Calculated properties

LAK on r2SCAN geometries gives an In atom (with a share of the trapped electrons; neighbours O at 2.13, 2.14 and 2.15 Å; nearest metal Ga at 2.64 Å; 2.62 Å from the defect) at interstitial H (charge -1; as a hydroxyl; nearest metals Zn at 2.5 Å, Ga at 2.5 Å, In at 2.6 Å, In at 2.7 Å and Zn at 3.0 Å) in low-density amorphous InGaZnO4 (5.24 g/cm³) (remark: such values missed their lab check, which had only other elements; a learned potential made the glass; metals trap two of the electrons, and in HSE06 such forms are almost never as stable as charge +1; includes a lasting rearrangement of the glass; the sign means little, as η is near 1) a ¹¹⁵In NQCC (C_Q) of -260 MHz and a quadrupolar asymmetry of 0.99.